Task: estimate the optPBE-vdW result for a sheet of HfSn2S3Se3 (space group R3) (3 layers) (remark: doubtful).
Answer: IP 5.93 eV

Task: estimate the TASK result for orthorhombic LaPSe (110) (space group Pnma, orthorhombic) (slab thickness = 10.3 Å).
Answer: IP 3.66 eV

Q: What does SCAN+rVV10 give for trigonal HgZn2S2Se (11-20) (space group P3m1, trigonal) (slab thickness = 4.0 Å)?
A: The IP is 6.11 eV.

Task: estimate the HISS+SOC result for A-La2O3 (10-11) (slab thickness = 8.9 Å).
Answer: IP 3.30 eV

Q: What does rVV10 give for a sheet of Bi2Sb2Se3Te3 (space group P2/m) (1 layer)?
A: The IP is 5.55 eV.

Task: estimate the rev-vdW-DF2 result for a nanosheet of trigonal indium gallium selenide (InGaSe2) (space group P3m1, trigonal) (1 ML) (remark: doubtful).
Answer: IP 6.03 eV

Q: What does HISS give for a nanosheet of rhombohedral GaSF (space group R3m, rhombohedral) (1 ML) (remark: doubtful)?
A: The IP is 8.20 eV.

Task: estimate the PBEsol result for the (100) surface of Ag2ZnSiO4 (space group I-4) (9.9 Å film).
Answer: IP 6.31 eV

Q: What does HSE06 give for the (11-20) surface of SrCoSeO6 (space group P312) (4.9 Å film)?
A: The IP is 8.16 eV.

Q: What does r²SCAN+D4 give for a sheet of MgCd2Cl6 (space group C2/m) (2 layers)?
A: The IP is 8.32 eV.

Task: estimate the HSE06 result for monoclinic PbCO2Cl (110) (space group C2/m, monoclinic) (slab thickness = 12.4 Å).
Answer: IP 7.45 eV

Q: What does r²SCAN+D3(BJ) give for the (010) surface of Mg2SiO4 (space group Fddd) (9.3 Å film)?
A: The IP is 7.68 eV.

Q: What does PBEsol give for monoclinic Ba2ZnNAs (010) (space group P2_1/m, monoclinic) (slab thickness = 8.3 Å)?
A: The IP is 2.94 eV.

Q: What does r2SCAN give for trigonal In3GaPAs3 (11-20) (space group P3m1, trigonal) (slab thickness = 6.3 Å)?
A: The IP is 5.50 eV.

Q: What does LDA give for alpha-PbO2 (010) (space group Pbcn, orthorhombic) (slab thickness = 5.9 Å)?
A: The IP is 7.37 eV.

Task: estimate the HSE06 result for the (001) facet of orthorhombic cesium mercury gallium selenide (CsHg2GaSe4) (space group I222, orthorhombic) (slab thickness = 4.6 Å).
Answer: IP 6.04 eV